Task: estimate the CCSD(T)//ωB97X-D3(BJ) result for the electron-attachment-induced cleavage of vapor-phase SiHCl<sub>2</sub>Br into neutral SiHCl<sub>2</sub> and the atomic bromine anion (remark: not checked against measurements).
Answer: thermochemical threshold energy at 0 K 0.70 eV

Q: What does RPBE//r²SCAN+rVV10 give for the removal of one surface atom as NF3(g) on F/TiN(100) with 22.4 F atoms nm⁻² adsorbed on the originally clean surface (0.71 nm² cell) (remark: not checked against measurements; a rebuilt layer, which a real surface needn't reach; an upper bound; the slab may be too thin)?
A: The removal energy (at the easiest site found, with any ligands taken from the surface) is 10.64 eV.